Crystal, Space group, Functional, Remark, Mixing energy relative to CaPt3O4 and SrPt3O4 in the Pm-3n structure [meV atom⁻¹]
SrCaPt6O8, "Pm-3, #200", r²SCAN, doubtful: it includes the strain energy of another functional's geometry, -6.749